Computed values

B3LYP-D4/C-PCM with 12 explicit outer waters run on [Ag(C3H4N2)2]⁺ cation in water, linear, singlet, ligand bound by 2 ring N, protonated at ring N ×2; ligand, in any protonation state: imidazole finished: ⟨r(Ag–N_ring)⟩ = 2.097 Å, total number of HBs donated to the outer solvating waters = 2, nHB accepted from outer-shell waters = 0.00